| Compound | Space group | Method | Result |
|---|---|---|---|
| Nb3Ba4NaS12 | No. 1 | r2SCAN+rVV10 | net magnetization 0.00 μB per atom |
| GaRhLi2 | No. 216 | DFT (PBEsol) | phonon-limited electrical resistivity at 300 K in the lowest-resistivity direction 7.90 μΩ·cm; ratio of the largest to the smallest principal resistivity 1.00; resistivity of a square wire of width 8 nm at 300 K 21.7 μΩ·cm |
| NbBa2O3N | No. 44 | the Bethe-Salpeter equation (on r2SCAN's bands) | lowest singlet exciton binding energy from the Bethe–Salpeter equation 0.534 eV; energy of the first non-dark singlet exciton relative to the lowest singlet 0.000 meV; exciton singlet–triplet splitting 119.3 meV |
| BiIn2 | No. 194 | r2SCAN+rVV10 | enthalpy of formation 0.02 eV per atom |
| Ag2CaCl4 | No. 65 | hybrid DFT (HSE06) | theoretical smallest direct band-gap energy E_g,dir 2.91 eV |
| AlCa2NaSi2 | No. 72 | r2SCAN+rVV10 | volume 23.1 Å3/atom |
| Cd2LiCl5 | No. 156 | r2SCAN+D4 | volumetric mass density 3.53 g/cc; formation energy with respect to competing phases 27 meV per atom |
| AuPd2Mg3H3 | No. 47 | r2SCAN, fully quasi-harmonic | α_V/3 at 300 K (r2SCAN, full QHA) 27.1 ppm/K |
| GaRuY6 | No. 11 | DFT (r2SCAN) | volume 28.1 Å3/atom |
| NbScB4 | No. 191 | DFT (r2SCAN) | lowest principal value of ρ_e-ph at 300 K from the r2SCAN functional 7.08 μΩ·cm; ratio of the largest to the smallest principal resistivity calculated with r2SCAN 1.74; Ziman resistivity ρ_e-ph at T = 77 K (r²SCAN) 0.37 μΩ·cm; temperature coefficient of resistivity (TCR) due to electron-phonon scattering at 300 K 0.526 % per K; τ_Drude (300 K, r2SCAN) 30.2 fs; ħω_p (r²SCAN) 4.43 eV |
| gamma-germanium(IV) nitride | No. 227 | DFT (r2SCAN) | hole effective mass in the heaviest direction 1.13 mₑ; splitting between the top two valence bands at the VBM 0.74 eV; minimum energy separation to the next conduction band for states near the CBM 0.00 eV; closest approach in energy of the top valence band to the next lower band around the VBM 0.00 eV |
| Rh2Ba2I | No. 194 | DFT (r2SCAN) | volumetric mass density 6.19 g/cc; formation energy with respect to competing phases -66 meV per atom; cohesion energy 4.09 eV per atom; density of states at the Fermi energy 0.66 per eV per atom |
| NaLuHg2O4 | Pmma | DFT (r2SCAN) | volume 16.4 Å3/atom |
| BeHSCl | No. 9 | DFT (r2SCAN) | enthalpy of formation -0.97 eV per atom |
| scandium trialuminide (ScAl3) | No. 139 | anisotropic Eliashberg theory in r2SCAN | superconducting transition temperature from anisotropic Eliashberg theory with the r2SCAN functional 0.0 K |
| AuBa3 | No. 71 | DFT (PBEsol) | enthalpy of formation -0.36 eV per atom |